We ran PET-OMat-S (machine-learned potential) on Fe12NiPd3 (space group Pm-3m, #221) and found that its minimum optical phonon frequency ω_min at the Γ point (imaginary modes negative) is 77.11 cm⁻¹.